{"formula": "cubic Cs₂NaRhF₆ (cesium sodium rhodium fluoride)", "sg": "Fm-3m, no. 225", "case": "+4.5% biaxial strain in the (001) plane", "xc": "r²SCAN50", "calculated smallest direct gap [eV]": 8.816}
{"formula": "tetragonal Mg-Sc-Cu compound MgScCu", "sg": "I4mm, no. 107", "xc": "PET-OMat-S (machine-learned potential)", "remark": "without LO-TO splitting", "highest zone-center phonon [cm⁻¹]": 238}
{"formula": "RbYIn2F6", "sg": "R3", "case": "at 1.5 GPa", "xc": "r²SCAN", "calculated smallest direct gap [eV]": 3.562}
{"formula": "monoclinic Cd₂HgSTe₂", "sg": "Cm, no. 8", "xc": "r²SCAN", "electron effective mass [electron masses]": 0.06}
{"formula": "rhombohedral In₄AsSb₃", "sg": "R3m, no. 160", "xc": "PET-OMAD-S (machine-learned potential)", "lowest optical phonon at the zone centre (negative if imaginary) [cm⁻¹]": 28.83}
{"formula": "monoclinic InAl₃N₄ (indium aluminum nitride)", "sg": "Pm, no. 6", "case": "-2% biaxial strain in the (010) plane", "xc": "r²SCAN", "energy relative to the unstrained cell [meV/atom]": 11.58, "mean in-plane stress, positive in tension [GPa]": -7.805}
{"formula": "GaAl3AsP2Sb", "sg": "Cm", "xc": "DFT-LDA", "calculated band gap [eV]": 0.51}
{"formula": "rhombohedral Pb₂BiI (lead bismuth iodide)", "sg": "R-3m, no. 166", "xc": "r²SCAN", "density [g/cm³]": 8.277, "mean distance to the nearest neighbour [Å]": 3.280, "lattice constant a [Å]": 4.716, "lattice constant c [Å]": 23.45, "mean distance from the Pb site to its 6 nearest neighbours [Å]": 3.358}
{"formula": "rhombohedral In₂GaAlN₄ (indium gallium aluminum nitride)", "sg": "R3m, no. 160", "xc": "SCAN", "remark": "doubtful: it includes the strain energy of another functional's geometry", "formation energy [eV per atom]": -0.52}
{"formula": "trigonal Ba₃FeBi₂O₉ (barium iron bismuth oxide)", "sg": "P-3m1, no. 164", "xc": "GGA-PBEsol", "lowest optical phonon at the zone centre (negative if imaginary) [cm⁻¹]": 32.37}
{"formula": "L12 VPt₃", "xc": "HSE", "density of states within about 0.4 eV of the Fermi level [states/eV per atom]": 0.493, "spin polarisation near the Fermi level [%]": 23.95, "largest spin moment on one atom [μB]": 1.916, "lab value": "VPt3 (phase not stated): ordered moment 1 μB (for V, 1.7 K, atomically ordered)"}
{"formula": "tetragonal In₂AlGaTe₄ (indium aluminum gallium telluride)", "sg": "I-42m, no. 121", "xc": "r²SCAN", "remark": "without LO-TO splitting", "highest zone-center phonon [cm⁻¹]": 315}
{"formula": "Mo2O2Br7Cl", "sg": "P1", "xc": "r²SCAN+D3(BJ)", "highest zone-centre vibration of the computed cell [cm⁻¹]": 971.6, "energy of mixing from MoOCl4 and MoOBr4 in the I4 structure [meV/atom]": 1.054}
{"formula": "orthorhombic CdSb₂ (cadmium antimonide)", "sg": "Pna2₁, no. 33", "xc": "r²SCAN", "density [g/cm³]": 5.471, "mean distance to the nearest neighbour [Å]": 2.811, "lattice constant a [Å]": 11.21, "lattice constant b [Å]": 6.228, "lattice constant c [Å]": 6.192, "mean distance from the Sb site to its 2 nearest neighbours [Å]": 2.816}
{"formula": "W2SO5", "sg": "P4mm", "xc": "r²SCAN", "remark": "without LO-TO splitting", "highest zone-center phonon [cm⁻¹]": 1059}
{"formula": "tetragonal GaB₂As₃", "sg": "I-4m2, no. 119", "xc": "WC", "calculated band gap [eV]": 0.44}
{"formula": "monoclinic Al₂STeSe", "sg": "Cc, no. 9", "xc": "r²SCAN0", "remark": "doubtful: it includes the strain energy of another functional's geometry", "energy of mixing from Al2SSe2 and Al2STe2 in the Imm2 structure [meV/atom]": 10.95}
{"formula": "orthorhombic Ba₂Ag₃P (barium silver phosphide)", "sg": "Pmm2, no. 25", "xc": "r²SCAN", "formation energy [eV per atom]": -0.52}
{"formula": "cubic Cr-Mn-Ru compound CrMn₂Ru", "sg": "Fm-3m, no. 225", "xc": "PBEsol+SOC", "remark": "doubtful", "density of states within about 0.2 eV of the Fermi level [states/eV per atom]": 0.617, "largest spin moment on one atom [μB]": 3.240, "largest orbital moment on one atom, in size [μB]": 0.033}
{"formula": "hexagonal La₂PtZnSi₂ (lanthanum platinum zinc silicide)", "sg": "P-6m2, no. 187", "xc": "HSE", "density of states within about 0.2 eV of the Fermi level [states/eV per atom]": 0.655}
{"formula": "monoclinic KHClI", "sg": "Pm, no. 6", "xc": "HSE", "elastic Debye temperature [K]": 105.7}
{"formula": "hexagonal Ca-Zn-Ga compound CaZnGa", "sg": "P6₃/mmc, no. 194", "xc": "HSEsol", "volume [Å³ per atom]": 20.9}
{"formula": "tetragonal SrLa₂S₂F₄", "sg": "I4/mmm, no. 139", "xc": "r²SCAN+rVV10", "calculated smallest direct gap [eV]": 2.187}
{"formula": "tetragonal HfPdNi₂Ge₂ (hafnium palladium nickel germanide)", "sg": "P4mm, no. 99", "xc": "DFT-LDA", "formation energy [eV per atom]": -0.53}
{"formula": "orthorhombic dicalcium germanate (Ca₂GeO₄)", "sg": "Fddd, no. 70", "xc": "GGA-PBEsol", "lowest optical phonon at the zone centre (negative if imaginary) [cm⁻¹]": 96.92, "mean electronic relative permittivity": 3.369, "mean lattice thermal conductivity at 300 K [W/(m K)]": 6.756, "mean lattice thermal conductivity at 300 K with a single isotope of each element [W/(m K)]": 6.814, "long-wavelength refractive index (mean over directions)": 1.835, "lab value": "Ca2GeO4 (cunyite, Pnma): thermal conductivity 0.03 W/(cm K) (298 K, Cr4+-doped laser crystal)"}
{"formula": "hexagonal Ti-Cu compound TiCu₂", "sg": "P6/mmm, no. 191", "xc": "HSE", "density of states within about 0.2 eV of the Fermi level [states/eV per atom]": 0.553, "mean Fermi velocity [10⁵ m/s]": 5.255, "shear modulus (Hill average) [GPa]": 60.60, "Young's modulus (Hill average) [GPa]": 158.4, "elastic constant C11 [GPa]": 249.9, "elastic constant C12 [GPa]": 93.98}
{"formula": "Mg2CdZnO4", "sg": "R3m", "case": "+3% uniaxial strain along [0001]", "xc": "MACE-MPA-0 (machine-learned potential)", "volume [Å³ per atom]": 10.9}
{"formula": "monoclinic In₂Al₂N₃As", "sg": "Pm, no. 6", "xc": "PET-MAD-S 1.6 (machine-learned potential)", "highest zone-centre vibration of the computed cell [cm⁻¹]": 628.1}
{"formula": "LaAg", "sg": "Pm-3m", "case": "on the lattice of LaIn", "xc": "HSE", "density of states within about 0.2 eV of the Fermi level [states/eV per atom]": 0.679, "mean Fermi velocity [10⁵ m/s]": 6.043}
{"formula": "rhombohedral Ga₂AlIn₂N₅ (gallium aluminum indium nitride)", "sg": "R3m, no. 160", "xc": "r²SCAN", "electron effective mass [electron masses]": 0.13}
{"formula": "BeZn3SSe3", "sg": "P3m1", "xc": "SCAN+rVV10", "hole mass (harmonic mean over directions) [m_e]": 0.389}
{"formula": "orthorhombic Sc₃InN₄ (scandium indium nitride)", "sg": "Cmmm, no. 65", "xc": "GGA-PBEsol", "volume [Å³ per atom]": 11.5}